harmonic transition-state theory on rev-vdW-DF2 predicts that the reaction CHC(O)CCHCO* → CHCC(CH)O* + CO* on Ir(100) (remark: this method missed its lab check on barriers) has a log10 of the forward rate constant in s⁻¹ (200 °C) of 10.7, a log10 of the forward rate constant in s⁻¹ (300 °C) of 11.1, a log10 of the forward rate constant in s⁻¹ (400 °C) of 11.4 and a log10 of the backward rate constant in s⁻¹ (300 °C, per site at unit coverages) of 2.1.
harmonic transition-state theory on r²SCAN+rVV10//rev-vdW-DF2 predicts that SiCl4* → SiCl3* + Cl* on O-precovered, Si-terminated Mo3Si(110) (16.3 O/nm²) (1.35 nm² cell) (remark: the same calculation in rev-vdW-DF2 missed its lab check on clean surfaces' barriers; the surface itself rearranges; the layer rearranges into a lower form than its reference; the barrier may be too high, as the path starts above the reactants' lowest state; counts from the reactant's rearranged layer; the top may be too high, as its layer is in a higher form than the reactant's; the search may have missed a lower arrangement of the layer; may include a further rebuilding of the surface; the barrier may be too low, as DFT didn't follow the whole path; a lower path may have been missed; may be too fast, as any rise to the separated fragments isn't counted) has a log10 of the forward rate constant in s⁻¹ (200 °C) of -3.8, a log10 of the forward rate constant in s⁻¹ (300 °C) of -0.9 and a log10 of the forward rate constant in s⁻¹ (400 °C) of 1.2.
harmonic transition-state theory on r²SCAN+rVV10//rev-vdW-DF2 predicts that the reaction MoO2Br2* → MoO2Br* + Br* on Mo(110) precovered with 10.7 NH per nm² (1.12 nm² cell) (remark: the same calculation in rev-vdW-DF2 missed its lab check on clean surfaces' barriers; the layer rearranges into a higher form than its reference, and a lower one may exist; may be too fast, as any rise to the separated fragments isn't counted) has a log10 of the forward rate constant in s⁻¹ (200 °C) of 3.3, a log10 of the forward rate constant in s⁻¹ (300 °C) of 4.9 and a log10 of the forward rate constant in s⁻¹ (400 °C) of 6.0.
harmonic transition-state theory on optB88-vdW//rev-vdW-DF2 gives the reaction Al(dmap)I* → AlI* + dmap* on Al/Cu-terminated θ-CuAl2(101) (dmap: 1-dimethylamino-2-propoxide) (remark: the same calculation in rev-vdW-DF2 missed its lab check on barriers) a log10 of the forward rate constant in s⁻¹ (200 °C) of -1.8, a log10 of the forward rate constant in s⁻¹ (300 °C) of 1.0, a log10 of the forward rate constant in s⁻¹ (400 °C) of 2.9 and a log10 of the backward rate constant in s⁻¹ (300 °C, per site at unit coverages) of 5.6.
harmonic transition-state theory on r²SCAN+rVV10//rev-vdW-DF2 gives the surface reaction cyclo[CH2CHCHCH2CHCHCHCH](ads) → cyclo[CH2CHCHCHCHCHCHCH](ads) + H(ads) on Rh(100) (remark: the same calculation in rev-vdW-DF2 missed its lab check on barriers) a log10 of the forward rate constant in s⁻¹ (200 °C) of 7.3, a log10 of the forward rate constant in s⁻¹ (300 °C) of 8.3, a log10 of the forward rate constant in s⁻¹ (400 °C) of 9.0, a log10 of the backward rate constant in s⁻¹ (300 °C, per site at unit coverages) of 2.2 and a log10 of the reaction probability per collision from the gas (300 °C) of 0.0.
harmonic transition-state theory on r²SCAN+rVV10//rev-vdW-DF2 gives the splitting of surface-bound CH3CH2CH2C into surface-bound CH3CH2CHC and one hydrogen adatom on the silicon/titanium-terminated (131) face of C54 TiSi2 (a-axis shortest, c-axis longest) (remark: the same calculation in rev-vdW-DF2 missed its lab check on barriers) a log10 of the forward rate constant in s⁻¹ (200 °C) of 6.8, a log10 of the forward rate constant in s⁻¹ (300 °C) of 8.0, a log10 of the forward rate constant in s⁻¹ (400 °C) of 8.9 and a log10 of the backward rate constant in s⁻¹ (300 °C, per site at unit coverages) of 9.1.
harmonic transition-state theory on RPBE//rev-vdW-DF2 predicts that the reaction Hf(NH2)CpCl* → Hf(HCl)Cp(NH)* on Hf/N-terminated HfN(100) (remark: the path's real top is probably higher; probably too high; only an estimate, as no saddle converged) has a log10 of the forward rate constant in s⁻¹ (200 °C) of -18.9, a log10 of the forward rate constant in s⁻¹ (300 °C) of -13.2 and a log10 of the forward rate constant in s⁻¹ (400 °C) of -9.1.
harmonic transition-state theory on RPBE//rev-vdW-DF2 predicts that the dissociation step *SiCl2SiCl3 → *SiCl3 + *SiCl2 on the (0001) facet of Ti5Si3 terminated by both Si and Ti (remark: the program warned about an electronic state) has a log10 of the forward rate constant in s⁻¹ (200 °C) of 6.8, a log10 of the forward rate constant in s⁻¹ (300 °C) of 7.7, a log10 of the forward rate constant in s⁻¹ (400 °C) of 8.4 and a log10 of the backward rate constant in s⁻¹ (300 °C, per site at unit coverages) of -5.3.